Computed values

Crystal, Case, Functional, Wiberg bond order from Hf to the ligand's carboxyl O, Lowest Wiberg bond order from Hf to hydroxide, Highest Wiberg bond order from Hf to hydroxide, Wiberg bond order from Hf to water
[Hf(C2H5NO2)(OH)4(H2O)] dissolved in water, "distorted octahedral, singlet, ligand bound by 1 carboxyl O, protonated at amine N; ligand, in any protonation state: glycinate", ωB97M-V/SMD//B3LYP-D4 with no outer waters, 0.44, 0.59, 0.83, 0.27